Computed values

r2SCAN+rVV10 run on C13H11NO4 (No. 2) finished: elastic constant C45 = -6.3 GPa, elastic constant C46 = -1.3 GPa, elastic constant C56 = -2.0 GPa
r2SCAN meta-GGA run on Sr2Mg15Zn2 (No. 166) finished: bulk modulus B = 35 GPa